First-principles data

| compound | space group | theory | remark | E_form [eV/atom] | experiment |
|---|---|---|---|---|---|
| Al2GaP2As | Imm2 | HSE06 | - | -0.63 | - |
| HfPtPdCu | I-4m2 | r2SCAN+rVV10 | - | -0.80 | - |
| SnNiLuLi | F-43m | PBEsol | - | -0.61 | - |
| Cs2KAc3Te6 | C2/m | r2SCAN+D3(BJ) | - | -1.78 | - |
| ordered Cd0.2Zn0.8Te0.8S0.2 | I-4 | PET-MAD-S 1.6 (machine-learned potential) | - | -0.64 | - |
| ordered Mg0.2Cd0.6Hg0.2Se0.2Te0.8 | Cm | PET-OMAD-S (machine-learned potential) | - | -0.44 | - |
| AlRuTa | Imma | PBEsol | - | -0.34 | - |
| ZrSnI6 | R-3 | PBEsol | - | -0.96 | - |
| AlCdInSc | Pmmm | WC | doubtful: it includes the strain energy of another functional's geometry | -0.36 | - |
| ordered Ti3Te1.5Se0.5 | Amm2 | LDA | doubtful: it includes the strain energy of another functional's geometry | -0.68 | - |
| AuMo2C | R3m | PET-OMAD-S (machine-learned potential) | - | -0.07 | - |
| ordered Ta0.5Nb0.5As0.25P0.75 | Cm | r2SCAN+SOC | - | -0.97 | - |
| In5SnSb3Te | P1 | r2SCAN+D3(BJ)-ATM | - | -0.21 | - |
| Nb3VSe10 | P1 | LDA | doubtful: it includes the strain energy of another functional's geometry | -0.51 | - |
| AuScF4 | P4/mmm | rev-vdW-DF2 | - | -2.63 | - |
| ZrNaS2 | R-3m | r2SCAN | - | -1.77 | - |
| SnCrNa2I6 | R3 | PBEsol | - | -0.86 | - |
| ordered MgTe0.25S0.75 | P-43m | PBEsol | - | -1.22 | - |
| Ru5NiNb4Ti2 | I4/mmm | BEEF-vdW | - | -0.37 | - |
| BiSnNb6 | Pm-3 | PBEsol+SOC | doubtful: it includes the strain energy of another functional's geometry | -0.11 | - |
| Mo4C | I41/amd | r2SCAN | - | 0.26 | - |
| ZnMgGeO4 | Cmc2_1 | LDA | doubtful: it includes the strain energy of another functional's geometry | -2.22 | - |
| CaFe2O4-type strontium yttrate | - | PBEsol | - | -3.42 | - |
| Ga2NiCo | P4/mmm | PBEsol | - | -0.36 | - |
| In2VNb5 | I4/mmm | HSE06 | - | -0.08 | - |
| Heusler SnNi2Nb | - | rSCAN | doubtful: it includes the strain energy of another functional's geometry | -0.21 | - |
| TiAu3NaS4 | P-43m | LDA | doubtful: it includes the strain energy of another functional's geometry | -0.65 | - |
| BaZrO3 (barium zirconium oxide) | I4/mcm | MACE-MPA-0 (machine-learned potential) | - | -3.38 | BaZrO3 (Pm-3m): formation enthalpy = -1779.5 kJ/mol (298 K) |
| NiGeF6 | R-3 | r2SCAN-L | doubtful: it includes the strain energy of another functional's geometry | -2.32 | - |
| Ti6Zr2HfCN2 | Cm | LDA | - | -0.98 | - |
| W2MoH3 | Cmcm | RPA@r2SCAN | - | 0.17 | - |
| Cu4NiCo5La2 | Cmmm | PET-OMat-S (machine-learned potential) | - | -0.08 | - |